DFT results

With MACE-MPA-0 (machine-learned potential), we obtain for tetragonal RuCoCaGe<sub>2</sub> in I-4m2, No. 119 a formation enthalpy of -0.51 eV per atom.
Calculations on tetragonal Y<sub>2</sub>SiTe in I4<sub>1</sub>/amd, No. 141 with MACE-MPA-0 (machine-learned potential) yield an arithmetic mean of the Voigt and Reuss shear moduli of 38.02 GPa, a Hill Young's modulus E<sub>H</sub> of 93.59 GPa, an elastic tensor component C<sub>11</sub> of 141.1 GPa, an elastic tensor component C<sub>12</sub> of 14.37 GPa, an elastic tensor component C<sub>13</sub> of 17.15 GPa and an elastic tensor component C<sub>33</sub> of 141.9 GPa.
With DFT-PBEsol, we obtain for monoclinic Al<sub>4</sub>SrS<sub>7</sub> in C2/c, No. 15 (+2% [010] uniaxial strain, lateral dimensions fixed) an energy relative to the unstrained structure of 1.811 meV atom⁻¹ and a σ (uniaxial, tension positive) of 1.200 GPa.
In the lab, CdTe (F-43m) shows a band gap of 1.56 eV (bulk). Calculations on CdTe with HSE06@PBE yield a theoretical energy band gap of 1.45 eV.